Computed values

ZrAsS in C2/m by DFT (PBEsol) => mean density of states in a window of roughly ±0.4 eV centred on EF 0.197 states/eV per atom
Sc6Cd5Si in Cmmm by N12 => mean density of states in a window of roughly ±0.4 eV centred on EF 0.855 states/eV per atom